wurtzite GaAs [P63mc]; DFT-r2SCAN; incompressibility: 72 GPa; vs experiment: GaAs (cubic, F-43m): bulk modulus 75 GPa
scandium palladium germanide Sc2PdGe [P2_1/m], (012) face; DFT-r2SCAN; vacuum work function: 4.14 eV
yttrium zinc sulfide Y2ZnS4 [Pnma], (111) face; DFT-r2SCAN; surface formation energy: 0.71 J/m^2
Ga2GeO5 [P-1]; DFT-HSE06; calculated lowest direct bandgap: 4.70 eV
α-CsSO2F; DFT-HSE06; calculated Eg: 6.14 eV
Cd2Si2BiP3 [C2]; r²SCAN+rVV10; incompressibility: 70 GPa
Ti-Ta-Cu compound TiTaCu [P4/nmm], (110) face; DFT-r2SCAN; vacuum work function: 4.61 eV
copper gallium aluminum selenide Cu2GaAlSe4 [I-4]; derived from HSE06, and from the study of doping limits (r²SCAN+rVV10, against HSE06's band edges); width of the Fermi-level window between the doping limits: 1.28 eV